Calculated properties

| Compound | Space group | System | Functional | Remark | ΔE relative to the R3m configuration [meV atom⁻¹] |
|---|---|---|---|---|---|
| AgInSe2 | R3m | Pm order with 50% unlike pairs | HSE12 | doubtful: it includes the strain energy of another functional's geometry | -0.094 |